{"compound": "rhombohedral TiHfFeLiO6", "space_group": "R3, no. 146", "method": "PET-OMat-S (machine-learned potential)", "atomic volume [Å³/atom]": 11}
{"compound": "monoclinic Y4STe5", "space_group": "C2/m, no. 12", "method": "r2SCAN", "atomic volume [Å³/atom]": 33}
{"compound": "tetragonal In5RuY", "space_group": "P4/mmm, no. 123", "method": "WC", "calculated VBM–CBM gap [eV]": 0.0}
{"compound": "tetragonal Ba3GeS4", "space_group": "P4/mmm, no. 123", "method": "mBJ", "conduction-band effective mass [m_e]": 0.33}
{"compound": "tetragonal CrSrO2", "space_group": "P4/mmm, no. 123", "system": "+2% equibiaxial strain in (100)", "method": "SevenNet-l3i5 (machine-learned potential)", "atomic volume [Å³/atom]": 15}
{"compound": "Co8P8Te5Se3", "space_group": "P1", "system": "-1% biaxial strain in the (001) plane", "method": "evGW0@r²SCAN", "calculated VBM–CBM gap [eV]": 1.2}
{"compound": "tetragonal NbYSe4", "space_group": "I41/a, no. 88", "method": "HSE06", "calculated VBM–CBM gap [eV]": 1.2}
{"compound": "chalcopyrite AgGaSe2", "space_group": "I-42d", "system": "at 1 GPa", "expt.": "AgGaSe2 (chalcopyrite, I-42d) at ambient pressure: a = 5.992, c = 10.886 Å, density = 5.84 g/cm³ (X-ray)", "method": "HSE06", "cell parameter a [Å]": 5.992, "lattice parameter c [Å]": 10.98, "D_calc [g/cm³]": 5.653, "mean distance to the closest neighbouring atom [Å]": 2.471, "shortest Ag–X distance (X in the first shell) [Å]": 2.645, "maximum distance from Ag to its first-shell neighbors [Å]": 2.645}
{"compound": "hexagonal Al4SiC4", "space_group": "P63mc, no. 186", "method": "SevenNet-l3i5 (machine-learned potential)", "G_VRH [GPa]": 96.26, "E_VRH [GPa]": 242.1, "C11 [GPa]": 308.1, "C12 [GPa]": 128.9, "C13 [GPa]": 72.90, "C33 [GPa]": 333.2}
{"compound": "monoclinic Ga6Pt2Mo2Nb", "space_group": "Cm, no. 8", "method": "optB88-vdW", "average DOS within approximately ±0.4 eV of the Fermi level [states/eV per atom]": 0.497}
{"compound": "monoclinic Co2TiTa", "space_group": "P21/m, no. 11", "method": "MACE-MPA-0 (machine-learned potential)", "remark": "without LO-TO splitting", "highest Γ-point phonon frequency [cm⁻¹]": 237}
{"compound": "tetragonal CuPt6Zr", "space_group": "P4/mmm, no. 123", "method": "r²SCAN+rVV10", "calculated VBM–CBM gap [eV]": 0.0}
{"compound": "tetragonal CdPt2Sc", "space_group": "P4/mmm, no. 123", "method": "vdW-DF-cx", "atomic volume [Å³/atom]": 17}
{"compound": "trigonal V3TaTi2C4", "space_group": "P-3m1, no. 164", "system": "P = 4 GPa", "method": "HISS", "remark": "doubtful: the cell isn't fully relaxed", "average DOS within approximately ±0.2 eV of the Fermi level [states/eV per atom]": 0.282, "electron spin polarization in an energy window around E_F [%]": 16.21, "largest local magnetic moment (spin contribution) [Bohr magnetons]": 1.282}
{"compound": "InS", "space_group": "P63/mmc", "system": "at 4 GPa", "expt.": "InS (orthorhombic, Pnnm) at ambient pressure: electron mass = 0.4 m_e", "method": "HSE06+D3", "conduction-band effective mass [m_e]": 0.18}
{"compound": "Sn2SeTe", "system": "two-dimensional crystal, biaxial in-plane strain ε = -2.4%", "method": "HSE12", "calculated VBM–CBM gap [eV]": 0.5}
{"compound": "triclinic Zn2BaRb2S4", "space_group": "P-1, no. 2", "system": "P-1 ordering, 25% unlike pairs", "method": "PET-MAD-S 1.6 (machine-learned potential)", "formation energy [eV/atom]": -1.4}
{"compound": "hexagonal Kr", "space_group": "P63/mmc, no. 194", "method": "LDA", "atomic volume [Å³/atom]": 38}
{"compound": "WSnS2Se2", "space_group": "P-3m1", "method": "RPA@r²SCAN", "remark": "doubtful: it includes the strain energy of another functional's geometry", "formation energy [eV/atom]": -0.4}
{"compound": "hexagonal CdCaPH", "space_group": "P63mc, no. 186", "method": "PBEsol", "calculated VBM–CBM gap [eV]": 1.0}
{"compound": "tetragonal AlCu4La5", "space_group": "P4/mmm, no. 123", "method": "r²SCAN+SOC", "calculated VBM–CBM gap [eV]": 0.0}
{"compound": "tetragonal NiIr3Si2", "space_group": "P-4m2, no. 115", "method": "r2SCAN", "atomic volume [Å³/atom]": 14}
{"compound": "trigonal Rb2Sn2AsBi", "space_group": "P3m1, no. 156", "method": "PBEsol", "atomic volume [Å³/atom]": 36}
{"compound": "MnSn6", "space_group": "Cmcm", "system": "at 1 GPa", "method": "PBEsol", "net spin moment [μB per atom]": 0.4}